Computed values

Formula & Symmetry & Theory & Remark & Result \\
\hline
Hg3Zn3Se2S2Te2 & Cm & vdW-DF-C09 & doubtful: it includes the strain energy of another functional's geometry & mixing enthalpy with respect to Cm Hg3Zn3Se4Te2 and Cm Hg3Zn3S4Te2 -7.403 meV per atom \\
CoCu & R-3m, No. 166 & rev-vdW-DF2 & - & theoretical energy gap 0.00 eV \\